BaRh2Si9 (space group C2/c), Ba vacancy, in the growth that favours it most by r²SCAN with HSE06 band edges -> E_form (EF at midgap) 2.17 eV
GeRhTe3 (space group R-3), antimony-for-tellurium substitution, in the growth environment that most promotes this defect by r²SCAN+rVV10 with HSE06 band edges -> E_form (EF at midgap) 1.00 eV